DFT results

potassium vanadium chloride (KVCl6) (space group #216), molybdenum substitutional on vanadium, substituted fraction x = 1/4 / PBEsol / substitution energy 0.77 eV
hafnium chromium silicide (Hf2CrSi2) (space group #127), tungsten substitutional on chromium, substituted fraction x = 1/6 / WC (remark: doubtful: it includes the strain energy of another functional's geometry) / substitution energy -0.37 eV
Mg-Pt-Ag compound Mg2Pt9Ag (space group #123), gold substitutional on magnesium, substituted fraction x = 1/8 / PBEsol / substitution energy 2.53 eV
AuAlS2 (space group P42/m), neutral Al vacancy, 32-atom cell / HSE06 / calculated largest spacing between adjacent energy levels near the Fermi level 2.659 eV / calculated HOMO-LUMO gap 0.781 eV / total spin moment per cell 3 μB / highest spin magnetic moment among all atomic sites 0.386 μB
IrPtSi (space group F-43m), (110) surface, 9.9 Å film / vdW-DF / vacuum work function 4.98 eV
Sr4TaSbN2O6 (space group Amm2) / vdW-DF-cx (remark: doubtful: it includes the strain energy of another functional's geometry) / mixing enthalpy with respect to Cmcm Sr2TaNO3 and Cmcm Sr2SbNO3 -26.47 meV atom⁻¹
Pd6TeS (space group #38) / SOGGA / calculated bandgap energy 0.00 eV
Rb2WClI2Br3 (space group Fmm2) / PET-MAD-S 1.6 (machine-learned potential) / max. Γ phonon freq. (computed cell) 303.1 cm⁻¹
Pd-Cu-In compound Pd2CuIn4 (space group #166), (10-11) slab, 3.6 Å thick film / PBEsol / vacuum work function 4.04 eV
Pd-Ga compound PdGa3 (space group #63) / optB88-vdW / density of electronic states g(E) within roughly 0.2 eV on either side of the Fermi level 0.254 states/eV per atom
Au-Ag-Zn compound AuAg14Zn (space group #38), neutral vacancy on the silver sublattice (site 3 of 7), supercell of 32 atoms / r2SCAN / average outward movement of the atoms coordinating the defect site -0.032 Å / greatest distance moved by any host atom 0.055 Å
ScZr2In3 (space group Cmmm), (100) surface, 4.4 Å film / PBEsol / vacuum work function 3.83 eV